DFT results

WO3 (#14), point defect N_O, 4e (0.04, 0.54, 0.28) / r2SCAN with HSE06 band edges / transition level above valence band (+3/+2): 1.75 eV / transition level below conduction band (+3/+2): 1.34 eV
Li2GeO3 (#36), point defect V_O, at (0.15, 0.18, 0.4) on the 8b Wyckoff position / r2SCAN with HSE06 band edges (remark: further charges may be stable) / transition level above valence band (+2/0): 2.10 eV / transition level below conduction band (+2/0): 3.56 eV
monoclinic ZrO2 (#14), Ca_Zr-Ga_Zr / r²SCAN (remark: the host may rearrange around Ca_Zr–Ga_Zr(+1); a lower state of Ca_Zr–Ga_Zr(+1) may be missing; the host may rearrange around Ca_Zr–Ga_Zr(0)) / transition level above valence band (+1/0): -1.24 eV
2H-MoS2 (#194), Cl_S-Re_Mo / HSE06 (remark: at or just beyond a band edge in HSE06) / transition level above valence band (0/-1): 1.46 eV / transition level below conduction band (0/-1): -0.02 eV
Ba3HfF10 (#63), point defect Al_Hf / DD-RSH-CAM (remark: further charges may be stable) / transition level above valence band (0/-1): 4.81 eV / transition level below conduction band (0/-1): 7.75 eV
α-Al2O3 (R-3c), C on Al's site next to Si on Al's site / PBE0 (remark: C_Al–Si_Al(-3) has rearranged away from the named sites; the host may rearrange around C_Al–Si_Al(-3); C_Al–Si_Al(-4) can rearrange into a lower defect; C_Al–Si_Al(-4) has rearranged away from the named sites; the host may rearrange around C_Al–Si_Al(-4); C_Al–Si_Al(-4) may not be converged) / transition level above valence band (-3/-4): 7.44 eV
ordered ZnSe0.2S0.8 (#119), point defect F_S, 4f position, fractional coordinates 0, 0.5, 0.05 / r2SCAN with HSE06 band edges / transition level above valence band (+1/-1): 2.31 eV / transition level below conduction band (+1/-1): 0.74 eV
4H-SiC (P63mc), P on Si's site next to Sc on Si's site / HSE06 / transition level above valence band (+1/0): 0.17 eV / transition level below conduction band (+1/0): 2.97 eV